Computed values

Compound & Space group & Case & Functional & Remark & Result & measured \\
\hline
InAlP2 & I-42d & - & r2SCAN & signs depend on the cell's orientation & nonlinear optical coefficient d$_{14}$ 35.9 pm/V & - \\
CeH7Mg2 & P41212 & - & r2SCAN & without LO-TO splitting & highest-frequency Γ mode without LO–TO splitting 1331 cm-1 & - \\
Cu$_{2}$HfS$_{2}$Se & C2/m & - & r²SCAN + SOC & The undoped crystal's own electrons and holes change the coefficient by 10 μV/K or more up to 10¹⁹ per cm³ at 900 K, and the second set's often at heavier doping and lower temperature too. Those values hang on the gap, and on giving electrons and holes the same relaxation time. r2SCAN usually makes a gap too narrow. HSE06 gives these bands a gap of 1.48 eV & electrical conductivity per relaxation time σ/τ of the undoped material at 600 K 0.00091 ×10¹⁸ per Ω m s; electrical conductivity per relaxation time σ/τ of the undoped material at 900 K 0.033 ×10¹⁸ per Ω m s & - \\
CrKSe$_{2}$ & R$\bar{3}$m & - & r2SCAN & without LO-TO splitting & highest-frequency Γ mode without LO–TO splitting 269 cm-1 & - \\
In$_{2}$STe$_{2}$ & C2/m & - & r²SCAN+rVV10 & - & NN In–S separation 2.40 Å; NN In–Te separation 2.82 Å & - \\
In$_{2}$O$_{9}$Sc$_{4}$ & P$\bar{3}$c1 & p-type carriers & r²SCAN + SOC & - & thermoelectric power (TEP) at 900 K with doping of 1e+18 per cubic centimetre 863 μV/K; thermoelectric power (TEP) at 900 K with doping of 1e+19 per cubic centimetre 665 μV/K; thermoelectric power (TEP) at 900 K with doping of 1e+20 per cubic centimetre 467 μV/K; thermoelectric power (TEP) at 900 K with doping of 1e+21 per cubic centimetre 270 μV/K & - \\
VP4 & C2/c & at 600 K & r2SCAN & - & percentage ratio of third-order to harmonic forces under classical thermal sampling 21; 4ph percentage of the scattering rate of heat-carrying modes 7; percentage of κ$_{lat}$ carried by phonon coherences 2 & - \\
CuV(PO4)2 & P21/m & at 300 K & r2SCAN & - & phonon frequency below which 50% of the heat is carried 63 cm-1; phonon frequency below which 90% of the heat is carried 186 cm-1 & - \\
CuF$_{8}$Zn$_{2}$ & C2/m & temperature: 300 K & r2SCAN & metallic, and in good metals electrons carry most of the heat; the lattice part leaves out scattering by electrons, so may be too high & lattice thermal conductivity κ$_{L}$ of an individual 100 nm crystallite along the a axis 2.0 W/m-K; intragrain lattice thermal conductivity along b for a grain size of 100 nm 3.1 W/m-K; lattice thermal conductivity along the c axis within a single 100 nm grain 1.4 W/m-K & - \\
BiCePt & F$\bar{4}$3m & - & r²SCAN+rVV10 & without LO-TO splitting & highest-frequency Γ mode without LO–TO splitting 138 cm-1 & - \\
BaC$_{4}$O$_{4}$ (barium squarate) & I4/mcm & temperature: 600 K & r2SCAN & - & lattice thermal conductivity κ$_{L}$ of an individual 100 nm crystallite along the a axis 1.2 W/m-K; intragrain lattice thermal conductivity along b for a grain size of 100 nm 1.2 W/m-K; lattice thermal conductivity along the c axis within a single 100 nm grain 1.9 W/m-K & - \\
Al$_{2}$TiO$_{5}$ (aluminum titanate) & Cmc2$_{1}$ & temperature: 300 K & r2SCAN & - & a-axis lattice thermal conductivity 5.1 W/m-K; phonon thermal conductivity along b 7.1 W/m-K; phonon thermal conductivity parallel to c 7.6 W/m-K & Al2TiO5 (Cmcm): thermal conductivity 2 W/(m K); Al2TiO5 (tialite, Cmcm): thermal conductivity 2 W/(m K) (ceramic, sintered at 1500 C, density only 2.9-3.0 g/cm3) \\